DFT results

With GGA-PBE, we obtain for La2LuO6Y (P3m1) (+1.5% uniaxial strain along [11-20], other dimensions held) an E(ε) − E(0) of 1.855 meV/atom and a uniaxial stress (+ tensile, − compressive) of 2.929 GPa.
Calculations on BVO (BiVO4) (P4/nbm) (+2.4% uniaxial strain along [100]) with MACE-MPA-0 (machine-learned potential) yield an E(ε) − E(0) of 1.917 meV/atom and a uniaxial stress (+ tensile, − compressive) of 1.900 GPa.
Calculations on MgZnGaAl3O8 (R3m) (-0.8% biaxial strain in the (0001) plane) with GGA-PBEsol yield an E(ε) − E(0) of 1.753 meV/atom and a direction-averaged in-plane stress σip (positive for tension) of -3.318 GPa.
Calculations on ω-titanium (+1.6% biaxial strain in the (11-20) plane) with EAM (force field) yield an E(ε) − E(0) of 4.904 meV/atom and a direction-averaged in-plane stress σip (positive for tension) of 2.705 GPa.
Calculations on La2CoO4 (I4/mmm) (+1.2% biaxial strain in the (001) plane) with SevenNet-l3i5 (machine-learned potential) yield an E(ε) − E(0) of 2.088 meV/atom and a direction-averaged in-plane stress σip (positive for tension) of 2.036 GPa.
With PET-OMat-S (machine-learned potential), we obtain for a 2D sheet of Mo3SeTe7W (+1% biaxial strain in its plane) an E(ε) − E(0) of 1.870 meV/atom and a mean in-plane stress (σxx + σyy)/2 (negative in compression) of 1.612 N/m.
With GGA-PBEsol, we obtain for CaF6Sr2 (Immm) (+3.6% biaxial strain in the (001) plane, other dimensions held) an E(ε) − E(0) of 19.42 meV/atom and a direction-averaged in-plane stress σip (positive for tension) of 5.274 GPa.
With MACE-MPA-0 (machine-learned potential), we obtain for ZrCuPb2 (P4/nmm) (+1.2% biaxial strain in the (001) plane) an E(ε) − E(0) of 2.034 meV/atom and a direction-averaged in-plane stress σip (positive for tension) of 1.211 GPa.
Calculations on Ge2HfO8Zr (P2) (+1% biaxial strain in the (100) plane) with r²SCAN yield an E(ε) − E(0) of 1.541 meV/atom and a direction-averaged in-plane stress σip (positive for tension) of 2.227 GPa.
Calculations on AlGa4In2ScSe12 (P1) (-0.75% biaxial strain in the (010) plane) with PBEsol0 (remark: doubtful: it includes the strain energy of another functional's geometry) yield an E(ε) − E(0) of -0.014 meV/atom.
With SevenNet-0 (machine-learned potential), we obtain for AsSb6SiZr10 (P-31m) (+2% uniaxial strain along [0001], other dimensions held) an E(ε) − E(0) of 3.002 meV/atom and a uniaxial stress (+ tensile, − compressive) of 2.176 GPa.
Calculations on Bi3SbSe3Te3 (R3m) (+4.5% shear strain between [11-20] and [1-100]) with GFN1-xTB (tight binding) yield an E(ε) − E(0) of 3.873 meV/atom and a shear stress component of 0.985 GPa.
With GGA-PBEsol, we obtain for scandium tantalate (ScTaO4) (Cmmm) (+1.6% biaxial strain in the (001) plane, other dimensions held) an E(ε) − E(0) of 7.303 meV/atom and a direction-averaged in-plane stress σip (positive for tension) of 6.404 GPa.
Calculations on a sheet of WTe2 (+1% uniaxial strain in its plane, at right angles to a shortest lattice vector) with PET-OMat-S (machine-learned potential) yield an E(ε) − E(0) of 1.156 meV/atom and a uniaxial stress as force per unit width (positive for tension) of 1.019 N/m.
Calculations on AgInW2O8 (P2/c) (-2.4% biaxial strain in the (001) plane) with r²SCAN yield an E(ε) − E(0) of 8.968 meV/atom and a direction-averaged in-plane stress σip (positive for tension) of -4.592 GPa.
With MACE-MPA-0 (machine-learned potential), we obtain for NaSn3 (Pm-3m) (+2.4% uniaxial strain along [001], other dimensions held) an E(ε) − E(0) of 2.537 meV/atom and a uniaxial stress (+ tensile, − compressive) of 1.237 GPa.
Calculations on Y2Se2HI (Pmm2) (-1.5% biaxial strain in the (010) plane) with GGA-PBEsol yield an E(ε) − E(0) of 3.557 meV/atom and a direction-averaged in-plane stress σip (positive for tension) of -1.591 GPa.
With PET-OMat-S (machine-learned potential), we obtain for MnO3Zr (R-3) (+1.6% uniaxial strain along [1-100], other dimensions held) an E(ε) − E(0) of 2.572 meV/atom and a uniaxial stress (+ tensile, − compressive) of 4.017 GPa.
With r²SCAN, we obtain for HfTiO4 (P21) (+3% uniaxial strain along [001]) an E(ε) − E(0) of 6.772 meV/atom and a uniaxial stress (+ tensile, − compressive) of 7.422 GPa.
Calculations on TiSn3S4Se4 (P3m1) (-2% uniaxial strain along [0001]) with PBE+D3(BJ) yield an E(ε) − E(0) of 1.310 meV/atom and a uniaxial stress (+ tensile, − compressive) of -0.735 GPa.
With PET-OMAD-S (machine-learned potential), we obtain for MgO3Zn2 (P3m1) (-1.5% biaxial strain in the (0001) plane) an E(ε) − E(0) of 3.720 meV/atom and a direction-averaged in-plane stress σip (positive for tension) of -3.321 GPa.
With non-SCC DFTB (tight binding), we obtain for silica (SiO2) (Ima2) (-1% uniaxial strain along [100]) an E(ε) − E(0) of 0.180 meV/atom and a uniaxial stress (+ tensile, − compressive) of -0.320 GPa.
Calculations on C54 titanium disilicide (+0.75% uniaxial strain along [010]) with SevenNet-0 (machine-learned potential) yield an E(ε) − E(0) of 0.324 meV/atom and a uniaxial stress (+ tensile, − compressive) of 0.985 GPa.
With PBE+D3(BJ), we obtain for MoS2Se2W (P-6m2) (-4.5% biaxial strain in the (0001) plane) an E(ε) − E(0) of 67.98 meV/atom and a direction-averaged in-plane stress σip (positive for tension) of -13.99 GPa.
With RPBE, we obtain for MgO2Zn (P3m1) (+2.4% biaxial strain in the (0001) plane, other dimensions held) an E(ε) − E(0) of 12.75 meV/atom and a direction-averaged in-plane stress σip (positive for tension) of 6.195 GPa.
With PET-MAD-S 1.6 (machine-learned potential), we obtain for Si4Ti3Zr (Pm) (+2.4% biaxial strain in the (100) plane) an E(ε) − E(0) of 15.73 meV/atom and a direction-averaged in-plane stress σip (positive for tension) of 6.467 GPa.
Calculations on HgMg2Pt2Si2Tl (P3m1) (+0.8% biaxial strain in the (0001) plane) with SevenNet-l3i5 (machine-learned potential) yield an E(ε) − E(0) of 1.100 meV/atom and a direction-averaged in-plane stress σip (positive for tension) of 1.083 GPa.
With GFN1-xTB (tight binding), we obtain for Pb2SeTe (Pm) (+1.5% biaxial strain in the (010) plane) an E(ε) − E(0) of 3.969 meV/atom and a direction-averaged in-plane stress σip (positive for tension) of 1.357 GPa.
With GGA-PBEsol, we obtain for orthorhombic ZnGeN2 (Pna21) (+3% biaxial strain in the (001) plane, other dimensions held) an E(ε) − E(0) of 24.41 meV/atom.
With CHGNet 0.3.0 (machine-learned potential), we obtain for O6SiSnZn2 (R3) (+1.12% shear strain between [0001] and [1-100]) an E(ε) − E(0) of 0.252 meV/atom and a shear stress component of 0.684 GPa.
Calculations on a 2D sheet of GeSeSnTe (-1.6% uniaxial strain in its plane, at right angles to a shortest lattice vector) with PET-MAD-S 1.6 (machine-learned potential) (remark: doubtful: it relaxed to a cell whose proportions differ from the given one's by over 8%) yield an E(ε) − E(0) of 0.175 meV/atom and a uniaxial stress as force per unit width (positive for tension) of -0.111 N/m.
With PET-OMat-S+D3(BJ) (machine-learned potential), we obtain for ClPZr (P3m1) (-0.8% biaxial strain in the (0001) plane) an E(ε) − E(0) of 1.042 meV/atom and a direction-averaged in-plane stress σip (positive for tension) of -0.977 GPa.